formula & case & theory & remark & result \\
\hline
clean TiN(100) & MoCl5 adsorbed on a full inhibitor layer of 3-hexyne (bound by hexyne → C6H9* + ½ H2; 2.8 per nm²), less one molecule per cell,, cell footprint 1.78 nm² & r2SCAN+rVV10 & - & closest approach of the molecule's Cl to any surface Ti atom 2.38 Å; vertical distance of the precursor's Mo above the undisturbed layer's highest heavy atom -2.4 Å; net molecular charge in the adsorbed state (Bader partitioning) -1.52 e \\
amorphous TiO2 surface with an OH density of 4.1 nm⁻² & HfCl4 adsorbed on a full inhibitor layer of bis(dimethylamino)dimethylsilane (bound by SiMe2(NMe2)2 + H* → SiC4H12N* + C2H7N; 2.0 per nm²), cell footprint 1.46 nm² & r2SCAN+rVV10 & one patch of a glass that a learned potential made & closest approach of the molecule's Cl to any surface Ti atom 2.65 Å; closest approach of the molecule's Hf to any surface O atom 2.19 Å; vertical distance of the precursor's Hf above the undisturbed layer's highest heavy atom -2.7 Å; net molecular charge in the adsorbed state (Bader partitioning) -0.04 e \\